Within DFT-HSE06, tetragonal AgIn2AsTe2 [I-4m2, tetragonal] is found to have a bulk modulus K at the HSE06 level of 45.5 GPa, a modulus of rigidity from HSE06 of 18 GPa and a HSE06 Young's modulus of 48 GPa.
Within DFT-r2SCAN, cubic Y2Ir6B [Fm-3m, cubic] is found to have a shear elastic modulus of 123 GPa and an elastic modulus (E) of 314 GPa.
the (001) tetragonal CaCu2P2 surface [I4/mmm, tetragonal] was studied in DFT-r2SCAN, where its work function Φ equals 2.92 eV.
the (011) orthorhombic Ti3GeO8 surface [C222, orthorhombic] was studied in DFT-r2SCAN, where its surface energy σ equals 0.99 J/m².